Calculations on the (110) facet of SnLi₂Pb (Fm3̄m) (9.9 Å slab) with HSE06 (remark: doubtful: the step to a band edge, which was taken from another method's bands, may not hold here) yield a theoretical band gap of 0.0 eV.

Experimentally, bulk CdO (Fm-3m) has an optical gap of 2.3 eV. Calculations on the (001) facet of B1 CdO (16.7 Å slab) with PBEsol yield a theoretical band gap of 0.0 eV.